Calculations on a 4-atom Al cluster on W(110) (lowest form found, unreacted with the surface) with r2SCAN+rVV10 (remark: this method missed its lab check) yield an energy gain per atom on clustering of isolated adatoms (positive if clustering is favourable) of 0.33 eV, an energy to remove one atom from the cluster as an isolated adatom of 0.57 eV, a per-atom energy with the bulk metal as zero of -0.87 eV, a cohesive energy per atom of the adsorbed cluster, including its bonding to the surface, vs. free atoms (positive = bound) of 4.61 eV and a fragmentation energy into adsorbed clusters of 2 and 2 atoms of 0.59 eV.